Simulation summary

| Crystal | Space group | Case | Theory | Remark | Result |
|---|---|---|---|---|---|
| rhombohedral Al5P3N2 | R3m, No. 160 | - | r2SCAN | doubtful: the gap is so narrow that the bands may be inverted | orientationally averaged effective hole mass (harmonic average) 0.421 m₀ |
| rhombohedral CoNiO2 | R-3m, No. 166 | uniaxially strained by -0.75% along [0001] | LDA | - | density of states N(E) averaged over approximately EF ± 0.2 eV 0.670 states/eV per atom; Fermi-surface average of vF 1.384 10⁵ m/s; spin polarization near the Fermi level -92.81 %; largest atomic spin magnetic moment 2.220 μB |